Calculated properties

According to DFT-r2SCAN, epsilon-iron monosilicide (space group P2$_1$3) has an average volume per atom of 10.7 Å³/atom.
According to rVV10, trigonal ZrSi$_2$C$_3$ (space group P3m1) has an average volume per atom of 11.8 Å³/atom.
According to MACE-MPA-0 (machine-learned potential), tetragonal caesium silver antimony iodide (Cs$_2$AgSbI$_6$) (space group P4/mmm) (uniaxially strained by -1.5% along [110]) has an average volume per atom of 45.7 Å³/atom.
At the PBE+D3 level, tetragonal CdSnO$_2$ (space group P4mm) shows an average volume per atom of 17.4 Å³/atom.
According to DFT-PBEsol, tetragonal TaVSe$_5$ (space group I4mm) (pressurized to 2 GPa) has an average volume per atom of 34.6 Å³/atom.
At the DFT-PBEsol level, orthorhombic Sr$_2$HfTiO$_6$ (space group Pmm2) (biaxially strained by +3% in the (010) plane) shows an average volume per atom of 13.5 Å³/atom.
At the DFT-PBEsol level, orthorhombic BaSrHfTiO$_6$ (space group Pmmm) (biaxially strained by +2% in the (100) plane) shows an average volume per atom of 13.5 Å³/atom.
At the MACE-MPA-0+D3(BJ) (machine-learned potential) level, Rb2Ag2SiGeO6 (space group C2) shows an average volume per atom of 16.2 Å³/atom.
According to PBE+U, orthorhombic K$_2$NiAlF$_7$ (space group Imma) has an average volume per atom of 14.0 Å³/atom.
According to DFT-r2SCAN, orthorhombic KThCuS$_3$ (space group Cmcm) has an average volume per atom of 25.1 Å³/atom.
At the GFN1-xTB (tight binding) level, rhombohedral Co$_3$PtSi$_4$ (space group R3) shows an average volume per atom of 12.6 Å³/atom.
At the DFT-PBEsol level, CdTiPAs (space group R3m) (+2% biaxial strain in the (0001) plane) shows an average volume per atom of 24.3 Å³/atom.